First-principles data

Q: What does RPBE on rescaled r2SCAN geometries give for an additional S atom in a-TiSi (in one cell, at the most stable site, with nearby atoms Ti 2.28, Ti 2.30, Ti 2.38, Ti 2.50, Ti 2.54, Ti 2.69, Ti 2.72 Å away, without zero-point energy) (remark: not checked against measurements; a site's energy may be too low, if the glass itself settled; a most stable site has a host atom moved to another place, and a lower one may have been missed; a learned potential made the glass)?
A: The E_sol (most stable site, per atom, vs. triplet S2 gas) is -1.92 eV.

Task: estimate the RPBE on rescaled r2SCAN geometries result for an additional S atom in a-Ti35Si22N43 (in one cell, at the most stable site, with nearby atoms Ti 2.44, Ti 2.48, Ti 2.51, Ti 2.56, N 2.72, Ti 2.77 Å away, without zero-point energy) (remark: not checked against measurements; the glass itself settled at a site, which makes this unsure; a most stable site has a host atom moved to another place, and a lower one may have been missed; a learned potential made the glass).
Answer: E_sol (most stable site, per atom, vs. triplet S2 gas) -1.58 eV

Q: What does PBEsol on rescaled r2SCAN geometries give for an extra F atom in amorphous Ti42C17N41 (in one cell, at the most stable site, with nearby atoms Ti 2.01, Ti 2.07, Ti 2.26 Å away, without zero-point energy) (remark: not checked against measurements; the glass itself settled at a site, which makes this unsure; a most stable site has a host atom moved to another place, and a lower one may have been missed; a learned potential made the glass)?
A: The energy of solution per solute atom at the most favorable site with respect to gas-phase F2 is -4.21 eV.

Q: What does RPBE on rescaled r2SCAN geometries give for an additional C atom in a-Ta2N (single cell, lowest-energy configuration, local environment Ta (2.15, 2.16, 2.18, 2.22, 2.25, 2.30 Å), no ZPE) (remark: not checked against measurements; a most stable site has a host atom moved to another place, and a lower one may have been missed; a learned potential made the glass)?
A: The solution energy at the most stable site per atom, relative to diamond is -1.74 eV.